Formula & Case & Theory & Remark & Work function of the uncoated surface [eV] \\
\hline
clean Ti(0001) & ordered monolayer of the carboxylic acid C7H6O2 (R-COOH → RCOO* + ½ H2, R = phenyl), surface density 3.37 molecules per nm², 1 in each cell & BEEF-vdW on rev-vdW-DF2 geometries & not checked against measurements; r2SCAN+rVV10's magnetism here may be an artefact & 4.53 \\
bare Pt(111) & ordered monolayer of the sulfonic acid C18H38O3S (R-SO3H → RSO3* + ½ H2, R = octadecyl), 5 molecules per nm², 1 per cell & optB88-vdW on rev-vdW-DF2 geometries & not checked against measurements; noisy by about 0.05 eV & 5.99 \\
clean Ir(111) & ordered monolayer of the alcohol C10H5F17O (R-OH → RO* + ½ H2, R = 1H,1H,2H,2H-perfluorodecyl), surface density 3.14 molecules per nm², 2 in each cell & BEEF-vdW on rev-vdW-DF2 geometries & not checked against measurements & 5.72 \\
clean Ta(110) & ordered monolayer of the phosphonic acid C11H25O4P (R-PO(OH)2 → RPO3H* + ½ H2, R = 11-hydroxyundecyl), surface density 4.35 molecules per nm², 1 in each cell & optB88-vdW on rev-vdW-DF2 geometries & not checked against measurements; noisy by about 0.05 eV & 4.99 \\
clean Pd(111) & ordered monolayer of the amine C18H39N (R-NH2 → RNH2*, R = octadecyl), surface density 4.36 molecules per nm², 2 in each cell & optB88-vdW on rev-vdW-DF2 geometries & not checked against measurements; r2SCAN+rVV10's magnetism here may be an artefact; noisy by about 0.05 eV & 5.58 \\
adsorbate-free RuAl(110) & ordered monolayer of the thiol C11H24S (R-SH → RS* + ½ H2, R = undecyl), surface density 3.19 molecules per nm², 2 in each cell & optB88-vdW on rev-vdW-DF2 geometries & not checked against measurements; r2SCAN+rVV10's magnetism here may be an artefact; noisy by about 0.05 eV & 4.92 \\
bare Cu(110) & ordered monolayer of the carboxylic acid C7H6O2 (R-COOH → RCOO* + ½ H2, R = phenyl), 4.46 molecules per nm², 2 per cell & rev-vdW-DF2 & not checked against measurements & 4.73 \\
clean Al(111) & ordered monolayer of the phosphonic acid C8H19O3P (R-PO(OH)2 → RPO3* + H2, R = octyl), surface density 4.15 molecules per nm², 2 in each cell & r2SCAN+rVV10 on rev-vdW-DF2 geometries & not checked against measurements & 4.15 \\
bare Ru(0001) & ordered monolayer of the thiol C6HF5S (R-SH → RS* + ½ H2, R = pentafluorophenyl), 2.65 molecules per nm², 1 per cell & r2SCAN+rVV10 on rev-vdW-DF2 geometries & not checked against measurements & 5.18 \\
bare θ-TaN(0001), ending in Ta & ordered monolayer of the thiol C6H6S (R-SH → RS* + ½ H2, R = phenyl), surface density 4.48 molecules per nm², 2 in each cell & r2SCAN+rVV10 on rev-vdW-DF2 geometries & not checked against measurements & 5.24 \\
bare RuO2(110) & ordered monolayer of the phosphonic acid C8H19O3P (R-PO(OH)2 → RPO3H* + H*, R = octyl, H* on a surface anion), 5.1 molecules per nm², 2 per cell & r2SCAN+rVV10 on rev-vdW-DF2 geometries & not checked against measurements; r2SCAN+rVV10's magnetism here may be an artefact & 5.61 \\